1. gas-phase dissociative electron attachment e⁻ + NiH(dmap) → NiH⁻ + dmap, dmap: 1-dimethylamino-2-propoxo: ωB97M-V//ωB97X-D3(BJ) (remark: not checked against measurements; a ground state's spin is unsure) thermochemical threshold energy at 0 K 3.27 eV
2. the gas-phase dissociative ionization e⁻ + MoS3 → MoS2⁺ + S + 2 e⁻: B2GP-PLYP-D3(BJ)//ωB97X-D3(BJ) (remark: not checked against measurements; the double hybrid and the other functionals disagree; spin-contaminated) thermochemical threshold energy at 0 K 13.17 eV
3. hydrogenated amorphous silicon-carbon alloy (a-SiC:H) with 42 at.% H (model composition Si40C44H60), reaction Si-Si + HF → Si-F + H-Si of one molecule with one Si-Si bond, at one 2.21 Å bond picked as typical, with the attacked Si bonded to 1 H, 2 C and 1 Si, and the leaving Si to 3 C and 1 Si at angles of 88°, 100° and 115° to the bond: r2SCAN+rVV10 (remark: not checked against measurements; the glass is a bond-switching model) energy of the molecule beside the bond before it reacts (relative to the free gas and the empty glass) -0.43 eV
4. HfZrO4 (Pc), Ge on Hf's site, an ordered alloy, in its lowest form at each charge: HSE06 hybrid DFT (remark: not checked against measurements) change in formation energy at a hydrostatic volume change of -1.5% (charge -2, Fermi level at the valence band top) 195 meV, change in formation energy at a hydrostatic volume change of +1.5% (charge -2, Fermi level at the valence band top) -185 meV, change in formation energy at -2% biaxial strain in the (001) plane (charge -2, Fermi level at the valence band top) 318 meV, change in formation energy at +2% biaxial strain in the (001) plane (charge -2, Fermi level at the valence band top) -379 meV, change in formation energy at -1% strain under uniaxial stress along [100] (charge -2, Fermi level at the valence band top) 10 meV, change in formation energy at +1% strain under uniaxial stress along [100] (charge -2, Fermi level at the valence band top) -18 meV
5. amorphous InGaZnO_x (In/Ga/Zn molar ratio 2/2/1), O atom (bonded to 2 In, 1 Ga and 1 Zn at 1.94 to 2.22 Å), defect-free, quenched sample 8: r2SCAN meta-GGA (remark: such values missed their lab check; a learned potential made the glass) quadrupole coupling C_Q of ¹⁷O 1.29 MHz, field-gradient asymmetry η 0.78
6. the gas-phase ion-pair formation e⁻ + BuPO3H2 → nBu⁺ (rearranged) + PO(OH)2⁻ + e⁻, parent molecule: butylphosphonic acid: PBE0-D3(BJ)//ωB97X-D3(BJ) (remark: not checked against measurements) thermochemical threshold energy at 0 K 8.59 eV
7. amorphous SiOCN containing 11 atomic percent hydrogen (modeled as Si40O40N18C10H14), one HF molecule, at one cell's lowest site, centred 2.15 Å from the nearest atom of the undisturbed glass, closest contact H to O 1.58 Å: r2SCAN+rVV10 (remark: not checked against measurements; the glass is a bond-switching model; for the intact gas, which may also react with the glass) solution energy (from the free gas, negative if bound) -0.66 eV, zero-point correction to the solution energy 0.08 eV
8. cleavage of hydrogen from surface-bound CH2C, with CHC and H both staying adsorbed, on C54-TiSi2(111) terminated by silicon: r2SCAN+rVV10//rev-vdW-DF2 (remark: not checked against measurements) reaction energy (each species adsorbed separately) 0.36 eV